Computed values

NH2/OH/NH-terminated amorphous Si2N2O (1.7, 3.4 and 3.4 groups/nm², respectively), reaction N-H* + MoCl5 → N-MoCl4* + HCl at a full inhibitor layer of (dimethylamino)trimethylsilane (bound by SiMe3(NMe2) + H* → SiC3H9* + C2H7N; 2.5 per nm²), less one molecule per cell,, A = 1.18 nm² per cell / rev-vdW-DF2//r2SCAN+rVV10 (remark: not checked against measurements; its edge-sharing tetrahedra may be unusually reactive; one patch of a glass that a learned potential made; the slab has a lower form) / transition-state energy relative to the separated reactants 0.40 eV / activation energy Ea referenced to the adsorbed state 1.01 eV / ΔE‡ shift of the TS level by the inhibitor (inhibited − uninhibited, best site on each) 0.77 eV / ΔE, separated reactants → adsorbed products -0.03 eV / reaction energy including product desorption, relative to the separated reactants 0.16 eV
clean (110) facet of W, reaction MoCl5 → MoCl4* + Cl* at a full inhibitor layer of 1-hexyne (bound by BuCCH → C6H9* + ½ H2; 5.4 per nm²), A = 1.48 nm² per cell / r2SCAN+rVV10 (remark: not checked against measurements; an unconfirmed saddle; the top may be a constrained point on the way into the layer) / transition-state energy relative to the separated reactants 0.38 eV / ΔE‡ shift of the TS level by the inhibitor (inhibited − uninhibited, best site on each) 7.13 eV
amorphous SiO2 with 4.1 OH per nm², reaction O-H* + Mo(NMe2)4 → O-Mo(NMe2)3* + HNMe2 (Mo(NMe2)4 = tetrakis(dimethylamido)molybdenum) at a full inhibitor layer of acetic acid (bound by AcOH + OH* → C2H3O2* + H2O; 3.4 per nm²), less one molecule per cell,, 1.45 nm² cell / optB88-vdW//r2SCAN+rVV10 (remark: not checked against measurements; from a constrained structure, not a true saddle; one patch of a glass that a learned potential made; the slab has a lower form) / transition-state energy relative to the separated reactants -0.92 eV / activation energy Ea referenced to the adsorbed state 0.05 eV
amorphous Si3N4 with 4.3 NH2 and 4.3 NH per nm², reaction N-H* + HfCp(NMe2)3 → N-Hf(C5H5)(NMe2)2* + HNMe2 (HfCp(NMe2)3 = (cyclopentadienyl)tris(dimethylamido)hafnium) at a full inhibitor layer of trichloro(propyl)silane (bound by Si(nPr)Cl3 + H* → SiC3H7Cl2* + HCl; 2.6 per nm²), less one molecule per cell,, 1.16 nm² cell / ωB97M-V//r2SCAN+rVV10 (remark: not checked against measurements; its edge-sharing tetrahedra may be unusually reactive; one patch of a glass that a learned potential made; the slab has a lower form) / transition-state energy relative to the separated reactants 0.57 eV / activation energy Ea referenced to the adsorbed state 1.40 eV / ΔE‡ shift of the TS level by the inhibitor (inhibited − uninhibited, best site on each) 1.11 eV / ΔE, separated reactants → adsorbed products 0.49 eV / reaction energy including product desorption, relative to the separated reactants 0.13 eV
hydroxylated ZrO2(-111) in the monoclinic phase, with 4.5 bridging OH/nm², reaction O-H* + Ru(EtCp)2 → O-Ru(EtCp)* + EtCpH (Ru(EtCp)2 = bis(ethylcyclopentadienyl)ruthenium) at a full inhibitor layer of 3-hexyne (bound by hexyne + H* → C6H11*; 3.0 per nm²), A = 1.33 nm² per cell / HSE06-D3(BJ)//r2SCAN+rVV10 (remark: not checked against measurements; from a constrained structure, not a true saddle) / transition-state energy relative to the separated reactants 5.19 eV / activation energy Ea referenced to the adsorbed state 5.88 eV / ΔE‡ shift of the TS level by the inhibitor (inhibited − uninhibited, best site on each) 4.40 eV
clean (100) surface of TiN, reaction Ru(EtCp)(dmpd) → Ru(EtCp)* + dmpd* (Ru(EtCp)(dmpd) = (2,4-dimethylpentadienyl)(ethylcyclopentadienyl)ruthenium) at a full inhibitor layer of aniline (bound by aniline → C6H6N* + ½ H2; 4.5 per nm²), A = 1.78 nm² per cell / r2SCAN+rVV10 (remark: not checked against measurements; a surface atom is drawn up, over an unknown barrier; from a constrained structure, not a true saddle; its electronic state is in doubt) / transition-state energy relative to the separated reactants 5.85 eV / activation energy Ea referenced to the adsorbed state 6.40 eV / ΔE‡ shift of the TS level by the inhibitor (inhibited − uninhibited, best site on each) 5.76 eV
amorphous silicon oxycarbide with 9% C and no H (modelled as Si42C10O64), reaction Si-O + HF → Si-F + H-O of one molecule with one Si-O bond, at one 1.7 Å bond picked for a low transition state, with the attacked Si bonded to 3 O and 1 C, and the leaving O to 2 Si at an angle of 125° to the bond / PBE0-D3(BJ) on r2SCAN+rVV10 geometries (remark: barely checked against measurements; the glass is a bond-switching model; probably about 0.2 eV too low, to judge by coupled cluster on molecules) / TS energy (relative to the isolated molecule and bare glass) 0.09 eV / activation barrier ΔE‡ referenced to the molecule's most stable precursor state at the bond 0.42 eV
amorphous Al2O3 with 7.2 OH/nm², reaction [C2H5S2]* + MoO2Cl2 → Cl* + [C2H5S2]MoO2Cl at a full inhibitor layer of 1,2-ethanedithiol (bound by ethanedithiol + OH* → C2H5S2* + H2O; 2.7 per nm²), less one molecule per cell,, A = 1.11 nm² per cell / HSE06-D3(BJ)//r2SCAN+rVV10 (remark: not checked against measurements; one patch of a glass that a learned potential made; the slab has a lower form) / transition-state energy relative to the separated reactants -0.94 eV / activation energy Ea referenced to the adsorbed state 0.68 eV / ΔE, separated reactants → adsorbed products -1.58 eV / reaction energy including product desorption, relative to the separated reactants -0.25 eV
a-C:H with 36 at.% H (modeled as C96H54), reaction C=C + H2O → C(OH)-CH of one molecule with one C=C bond, at one 1.33 Å bond picked as typical, with the attacked C bonded to 3 C, and the double bond's other C to 3 C at angles of 108° and 125° to the bond / rev-vdW-DF2 on r2SCAN+rVV10 geometries (remark: barely checked against measurements; the glass is a bond-switching model; probably about 0.2 eV too low, to judge by coupled cluster on molecules; the highest of 2 saddles) / TS energy (relative to the isolated molecule and bare glass) 2.50 eV / activation barrier ΔE‡ referenced to the molecule's most stable precursor state at the bond 2.56 eV
clean (0001) facet of Ru, reaction Ta(NMe2)5 → C10H29N5Ta* + H* (by C-H scission; Ta(NMe2)5 = pentakis(dimethylamido)tantalum) at a full inhibitor layer of aniline (bound by aniline → C6H6N* + ½ H2; 1.9 per nm²), less one molecule per cell,, A = 1.57 nm² per cell / rev-vdW-DF2//r2SCAN+rVV10 (remark: not checked against measurements) / transition-state energy relative to the separated reactants -0.58 eV / activation energy Ea referenced to the adsorbed state 0.50 eV / ΔE‡ shift of the TS level by the inhibitor (inhibited − uninhibited, best site on each) 0.88 eV / ΔE, separated reactants → adsorbed products -1.44 eV
amorphous HfO2 with 6.7 OH/nm², reaction O-H* + HfCl4 → O-HfCl3* + HCl at a full inhibitor layer of ethanethiol (bound by EtSH + OH* → C2H5S* + H2O; 3.3 per nm²), A = 1.19 nm² per cell / ωB97M-V//r2SCAN+rVV10 (remark: not checked against measurements; from a constrained structure, not a true saddle; one patch of a glass that a learned potential made) / transition-state energy relative to the separated reactants -0.90 eV / activation energy Ea referenced to the adsorbed state 0.73 eV / ΔE‡ shift of the TS level by the inhibitor (inhibited − uninhibited, best site on each) 0.71 eV
amorphous Ta2O5 with 4.7 OH per nm², reaction [C4H9S]* + HfCl4 → Cl* + [C4H9S]HfCl3* at a full inhibitor layer of butanethiol (bound by BuSH + OH* → C4H9S* + H2O; 3.1 per nm²), less one molecule per cell,, 1.27 nm² cell / rev-vdW-DF2//r2SCAN+rVV10 (remark: not checked against measurements; an unconfirmed saddle; one patch of a glass that a learned potential made; the slab has a lower form) / transition-state energy relative to the separated reactants -0.82 eV / activation energy Ea referenced to the adsorbed state 0.75 eV
clean (110) facet of Mo, reaction [C4H9S]* + GaCl3 → Cl* + [C4H9S]GaCl2* at a full inhibitor layer of butanethiol (bound by BuSH → C4H9S* + ½ H2; 5.9 per nm²), less one molecule per cell,, A = 1.54 nm² per cell / r2SCAN+rVV10 (remark: not checked against measurements; the top may be a constrained point on the way into the layer) / transition-state energy relative to the separated reactants 0.29 eV
clean (111) facet of Pt, reaction [C5H14NSi]* + HfCl4 → Cl* + [C5H14NSi]HfCl3* at a full inhibitor layer of (dimethylamino)trimethylsilane (bound by SiMe3(NMe2) → SiC5H14N* + ½ H2; 1.8 per nm²), A = 1.67 nm² per cell / rev-vdW-DF2//r2SCAN+rVV10 (remark: not checked against measurements; the top may be a constrained point on the way into the layer) / transition-state energy relative to the separated reactants -0.08 eV
low-k organosilicate glass (SiCOH) with a 1:3 CH3:Si ratio (Si30C10O55H30 supercell), reaction Si-CH3 + H2O → Si-OH + CH4 of one molecule with one Si-CH3 bond, lowest obtained in a survey of bonds of the same type / rev-vdW-DF2 on r2SCAN+rVV10 geometries (remark: barely checked against measurements; the glass is a bond-switching model; probably about 0.2 eV too low, to judge by coupled cluster on molecules) / TS energy (relative to the isolated molecule and bare glass) 1.38 eV
amorphous TiO2 with 4.1 OH/nm², reaction [C6H5N]H* + Ti(NMe2)4 → [C6H5N]Ti(NMe2)3* + HNMe2 (Ti(NMe2)4 = tetrakis(dimethylamido)titanium) at a full inhibitor layer of aniline (bound by aniline + OH* → C6H6N* + H2O; 2.7 per nm²), A = 1.46 nm² per cell / HSE06-D3(BJ)//r2SCAN+rVV10 (remark: not checked against measurements; one patch of a glass that a learned potential made) / transition-state energy relative to the separated reactants -0.01 eV / activation energy Ea referenced to the adsorbed state 1.30 eV / ΔE, separated reactants → adsorbed products -1.41 eV / reaction energy including product desorption, relative to the separated reactants -1.07 eV
clean Si(001)-2×1, reaction NH3(g) → NH2* + H* (dissociative adsorption) at the two atoms of one dimer (bare Ge and bare Ge), 2.36 nm² cell / RPBE//r2SCAN+rVV10 (remark: r2SCAN+rVV10 missed its lab check on barriers) / transition-state energy relative to the separated reactants 0.69 eV / reverse activation energy 1.10 eV
bare Cu(111), reaction TaCl5 → TaCl4* + Cl* at a full inhibitor layer of butanethiol (bound by BuSH → C4H9S* + ½ H2; 6.1 per nm²), less one molecule per cell,, 1.48 nm² cell / r2SCAN+rVV10 (remark: not checked against measurements) / transition-state energy relative to the separated reactants 0.18 eV / activation energy Ea referenced to the adsorbed state 0.93 eV / ΔE‡ shift of the TS level by the inhibitor (inhibited − uninhibited, best site on each) 1.59 eV / ΔE, separated reactants → adsorbed products 0.15 eV
TiSi2O6 (amorphous), reaction Ti-O + H2O → Ti-OH + H-O of one molecule with one Ti-O bond, single typical site, bond length 1.79 Å, target Ti coordination: 4 O, leaving O coordination: 1 Si and 1 Ti, angle to the bond at O: 165° / r2SCAN+rVV10 (remark: barely checked against measurements; a learned potential made the glass; other bonds change too; probably about 0.2 eV too low, to judge by coupled cluster on molecules; the search is unsure in glasses with a metal; the attacked bond doesn't fully break; counted from a lower form of the glass) / TS energy (relative to the isolated molecule and bare glass) 0.39 eV
clean C54-TiSi2(001) surface, reaction MoCl5 → MoCl5* (between the inhibitors) at a full inhibitor layer of butylphosphonic acid (bound by BuPO3H2 → PC4H10O3* + H*; 3.8 per nm²), A = 1.57 nm² per cell / optB88-vdW//r2SCAN+rVV10 (remark: not checked against measurements; the slab has a lower form; the top may be a constrained point on the way into the layer) / transition-state energy relative to the separated reactants -1.55 eV
amorphous InGaZnO4 with 6.9 OH per nm², reaction [C4H9S]* + Hf(NMe2)4 → NMe2* + [C4H9S]Hf(NMe2)3 (Hf(NMe2)4 = tetrakis(dimethylamido)hafnium) at a full inhibitor layer of butanethiol (bound by BuSH + OH* → C4H9S* + H2O; 5.2 per nm²), less one molecule per cell,, 1.16 nm² cell / rev-vdW-DF2//r2SCAN+rVV10 (remark: not checked against measurements; from a constrained structure, not a true saddle; one patch of a glass that a learned potential made; the slab has a lower form) / transition-state energy relative to the separated reactants 1.20 eV / activation energy Ea referenced to the adsorbed state 1.68 eV
Si30B8O72 glass (a borosilicate with cation ratio B:Si = 4:15), reaction B-O + HF → B-F + H-O of one molecule with one B-O bond, one scissile bond (1.37 Å, chosen for a low TS), attacked B center bound to 3 O, leaving-group O to 1 B and 1 Si at 125° to the scissile bond / r2SCAN+rVV10 (remark: barely checked against measurements; the glass is a bond-switching model; probably about 0.2 eV too low, to judge by coupled cluster on molecules; the attacked bond doesn't fully break) / TS energy (relative to the isolated molecule and bare glass) 0.38 eV / activation barrier ΔE‡ referenced to the molecule's most stable precursor state at the bond 0.86 eV
clean (0001) facet of Co, reaction MoO2Cl2 → MoO2Cl* + Cl* at a full inhibitor layer of aniline (bound by aniline → C6H6N* + ½ H2; 2.0 per nm²), A = 1.47 nm² per cell / r2SCAN+rVV10 (remark: not checked against measurements; a higher saddle may lie on the way; from a constrained structure, not a true saddle; the inhibitors move aside, over an unknown barrier) / transition-state energy relative to the separated reactants -2.64 eV
Si27C18O45H54 model of organosilicate glass (SiCOH) with a methyl-to-silicon ratio of 2:3, reaction Si-O + H2O → Si-OH + H-O of one molecule with one Si-O bond, for one representative 1.62 Å Si–O bond, attacked Si coordinated by 3 O and 1 C, leaving O by 2 Si, Si–O–Si angle 150° / PBE0-D3(BJ) on r2SCAN+rVV10 geometries (remark: barely checked against measurements; the glass is a bond-switching model; probably about 0.2 eV too low, to judge by coupled cluster on molecules) / TS energy (relative to the isolated molecule and bare glass) 1.58 eV / activation barrier ΔE‡ referenced to the molecule's most stable precursor state at the bond 1.81 eV
La2Si2O7 (amorphous), reaction Si-O + H2O → Si-OH + H-O of one molecule with one Si-O bond, lowest obtained in a survey of bonds of the same type / r2SCAN+rVV10 (remark: barely checked against measurements; a learned potential made the glass; probably about 0.2 eV too low, to judge by coupled cluster on molecules; the search is unsure in glasses with a metal; the attacked bond doesn't fully break) / TS energy (relative to the isolated molecule and bare glass) 0.00 eV
hydrogenated amorphous silicon nitride (a-SiN:H, 20 at.% H, Si44N62H26 supercell), reaction Si-H + H2O → Si-OH + H2 of one molecule with one Si-H bond, at one 1.48 Å Si–H bond selected for a low product energy, attacked Si coordinated by 1 H and 3 N, leaving H by 1 Si / rev-vdW-DF2 on r2SCAN+rVV10 geometries (remark: barely checked against measurements; the glass is a bond-switching model; probably about 0.2 eV too low, to judge by coupled cluster on molecules) / TS energy (relative to the isolated molecule and bare glass) 1.20 eV / activation barrier ΔE‡ referenced to the molecule's most stable precursor state at the bond 1.85 eV
organosilicate glass (SiCOH) with CH2 as a quarter of its bridges (modelled as Si32C16O48H32), reaction Si-O + HBr → Si-Br + H-O of one molecule with one Si-O bond, at one 1.64 Å bond picked for a low transition state, with the attacked Si bonded to 3 O and 1 C, and the leaving O to 2 Si at an angle of 135° to the bond / PBE0-D3(BJ) on r2SCAN+rVV10 geometries (remark: barely checked against measurements; the glass is a bond-switching model; probably about 0.2 eV too low, to judge by coupled cluster on molecules) / TS energy (relative to the isolated molecule and bare glass) 0.93 eV / activation barrier ΔE‡ referenced to the molecule's most stable precursor state at the bond 1.08 eV